Computed values

| Formula | Space group | System | Theory | Work function [eV] |
|---|---|---|---|---|
| CoHfSi | I4/mmm | (100) slab, 9.2 Å slab | HSE06 | 4.13 |
| MoW | - | thin film exposing the (111) face, t ≈ 7 Å, outermost W atoms replaced with Nb | HSE06 | 3.47 |
| Ni2RhSc3Sn3 | P-62m | (10-10) slab, 12.6 Å slab | HSE06 | 3.69 |
| C4Cr2NbTa | R-3m | (11-20) slab, 7.7 Å slab | r2SCAN+rVV10 | 4.47 |